Task: estimate the rev-vdW-DF2 result for atomic Cl adsorbed on Si-terminated NiSi2(111) precovered with 10.4 Si per nm² (1.15 nm² cell).
Answer: shortest Cl–Si bond length between adsorbate and surface 2.08 Å